Computed values

Calculations on MoN (P-6m2) (cell parameters taken from NbN) with PET-OMAD-S (machine-learned potential) (remark: without LO-TO splitting) yield a maximum zone-center phonon frequency (no LO-TO splitting) of 422 cm⁻¹.

Calculations on KSnH3 (Pm-3m) with DFT-LDA (remark: without LO-TO splitting) yield a maximum zone-center phonon frequency (no LO-TO splitting) of 618 cm⁻¹.